DFT results

amorphous Ni2Si, melt-quenched, begun with parallel moments, atoms at rest; PBEsol + Kubo-Greenwood (remark: this method missed its lab check on glasses; a learned potential made the glass); residual resistivity of one spin channel alone (spin parallel to the starting moments): 250 μΩ cm; residual resistivity of one spin channel alone (spin antiparallel to the starting moments): 250 μΩ cm
cobalt monosilicide in P2_13, oxygen atoms inserted at random interstitial positions, defect-to-lattice-site ratio 3.1:100, initial spin moments aligned parallel, no thermal displacements, directional average; r2SCAN + Kubo-Greenwood on PBEsol geometries (remark: not checked against measurements; unreliable and perhaps mostly an artifact, as the method gives even the perfect crystal a sizable resistivity; the host has few or slow carriers, so it may be off severalfold; this functional tends to overestimate metals' moments); residual resistivity of one spin channel alone (spin parallel to the starting moments): 1100 μΩ cm; residual resistivity of one spin channel alone (spin antiparallel to the starting moments): 1300 μΩ cm
dicobalt silicide in Pnma, cobalt atoms randomly occupying silicon lattice sites, defect concentration 36% on the Si sublattice, 12.0 per 100 sites overall, FM starting configuration, frozen lattice, orientationally averaged; PBEsol + Kubo-Greenwood (remark: may be somewhat high, as the method gives the perfect crystal a resistivity too; unreliable and perhaps mostly an artifact, as the method gives even the perfect crystal a sizable resistivity; the host has few or slow carriers, so it may be off severalfold; functionals differ widely on it; any ferromagnetism of this host is weak, and may not be real); residual resistivity of one spin channel alone (spin parallel to the starting moments): 100 μΩ cm; residual resistivity of one spin channel alone (spin antiparallel to the starting moments): 360 μΩ cm
trinickel aluminide in Pm-3m, oxygen atoms inserted at random interstitial positions, defect-to-lattice-site ratio 2.9:100, initial spin moments aligned parallel, no thermal displacements, directional average; r2SCAN + Kubo-Greenwood on PBEsol geometries (remark: not checked against measurements; any ferromagnetism of this host is weak, and may not be real; this functional tends to overestimate metals' moments); residual resistivity of one spin channel alone (spin parallel to the starting moments): 190 μΩ cm; residual resistivity of one spin channel alone (spin antiparallel to the starting moments): 140 μΩ cm
cobalt monoaluminide in Pm-3m, cobalt atoms randomly occupying aluminum lattice sites, defect concentration 6% on the Al sublattice, 2.8 per 100 sites overall, FM starting configuration, frozen lattice, orientationally averaged; r2SCAN + Kubo-Greenwood on PBEsol geometries (remark: this functional tends to overestimate metals' moments); residual resistivity of one spin channel alone (spin parallel to the starting moments): 92 μΩ cm; residual resistivity of one spin channel alone (spin antiparallel to the starting moments): 630 μΩ cm
Al2Ti in Cmmm, chemical (antisite) disorder, S = -0.01 on a scale from 0 (random) to 1 (ordered), ferromagnetic start, no lattice vibrations, directional average; LDA + Kubo-Greenwood on PBEsol geometries (remark: not checked against measurements; relaxed without spin); residual resistivity of one spin channel alone (spin parallel to the starting moments): 290 μΩ cm; residual resistivity of one spin channel alone (spin antiparallel to the starting moments): 290 μΩ cm
Co20Si80 in amorphous form, melt-quenched, moments started parallel, atoms fixed, no phonons; PBEsol + Kubo-Greenwood (remark: this method missed its lab check on glasses; such Si-rich glasses come out far too low; not fully relaxed; a learned potential made the glass); residual resistivity of one spin channel alone (spin parallel to the starting moments): 390 μΩ cm; residual resistivity of one spin channel alone (spin antiparallel to the starting moments): 390 μΩ cm